Simulation summary

According to ωB97X-D3(BJ), gaseous BH(tBu)2⁻ (doublet, anion of: bis(tert-butyl)borane) (remark: more diffuse functions might bind the anion more; the ion is at best metastable) has a Hirshfeld charge on B of -0.13 e, a Hirshfeld charge of the lone H atom attached to the central B atom of -0.12 e, a Hirshfeld charge on each tert-butyl ligand of -0.37 e, a Hirshfeld ρs(B) of 0.57, a Hirshfeld spin density on the terminal H of the central B atom of 0.05 and a Hirshfeld spin population on each tert-butyl ligand of 0.19.